Simulation summary

Calculations on O/Al(1 ML)/Ir(111) (ε = +4%) with r2SCAN (VASP, cutoff ev: 600, free layers: 3, k points: 12, layers: 6, spin orbit: False) yield an oxygen adsorption energy (θ = 1/4 ML) of -5.09 eV and a perpendicular O–substrate stretch at θ = 1/4 ML of 476 1/cm. With the mean of r2SCAN and BEEF-vdW, we obtain for oxygen on Rh(111) at +1.5% strain an oxygen adsorption energy (θ = 1/4 ML) of -1.98 eV, a differential O chemisorption energy (1/4 → 1/2 ML) of -1.63 eV, an E_ads(O) from 1/2 to 1 ML of -0.91 eV, a work function change at 1/4 ML of 0.52 eV, a perpendicular O–substrate stretch at θ = 1/4 ML of 447 1/cm and a surface–subsurface layer swap energy with adsorbed O of 0.00 eV per atom.